Formula	System	Functional	Remark	Result
amorphous In-Ga-O with In:Ga = 1:5	O atom (bonded to 1 In and 2 Ga; 3.37 Å from the defect) at interstitial H (charge +1; as a hydroxyl; nearest metals Ga at 2.4 Å, Ga at 2.5 Å, Ga at 2.6 Å, In at 2.8 Å and Ga at 2.8 Å)	r2SCAN	not checked against measurements; a learned potential made the glass; without the cell's charged background, about 0.2 eV higher per unit of positive charge; with the core hole its sign may differ	initial-state chemical shift of the O 1s binding energy from its mean in the defect-free film -0.17 eV; initial-state chemical shift of the O 1s XPS binding energy from the same atom's defect-free value 0.29 eV
amorphous 2:1:3 indium-gallium-zinc oxide	O atom (bonded to 2 Ga and 2 Zn at 1.84 to 2.14 Å), melt-quench model no. 7, without defects	r2SCAN	such values missed their lab check; a learned potential made the glass; the sign means little, as η is near 1	¹⁷O NMR quadrupolar coupling parameter C_Q -2.73 MHz; electric field gradient asymmetry parameter 0.93
formation of CuH(CH3)I from CuI and CH4 by gas-phase oxidative addition	-	ωB97X-D3(BJ)	a species has a lower, rearranged form; a species is a high-lying triplet, not what would really form	C–H distance in the product (broken bond) 3.36 Å; Mayer bond order between the formerly bonded C and H atoms in the product 0.00; newly formed Cu–C bond distance in the product 2.06 Å; Mayer bond order of the new Cu-C bond in the product 0.61; newly formed Cu–H bond distance in the product 1.54 Å; Mayer bond order of the new Cu-H bond in the product 0.74
MoO2Cl2 on a GaN(0001) slab with 75% as many Cl as top Ga atoms	adsorbed without dissociation, 0.95/nm²	r²SCAN+rVV10	not checked against measurements; distant slab atoms move, so it may depend on the cell's size; the slab has an unscreened polarization field	adsorption energy (negative if bound) -0.71 eV